Li4IrH3 (P-3m1) | DFT-r2SCAN | average volume per atom: 9.0 A^3/atom
trigonal lanthanum scandium borate | DFT-r2SCAN | κL (avg., isotopically pure, 300 K, r2SCAN-BTE): 2.75 W/m-K | four-phonon (4ph) share of scattering among the phonons responsible for heat transport at 300 K from the Peierls–Boltzmann equation in r2SCAN: 29 %
CdSbSe2I (C2/m) | r2SCAN+rVV10 | average volume per atom: 28.7 A^3/atom
KCu3Sb5 (P6/mmm) | DFT-r2SCAN | maximum zone-center phonon frequency without the nonanalytic correction: 174 cm⁻¹ | lowest optic-mode frequency ω_opt,min: -79 cm⁻¹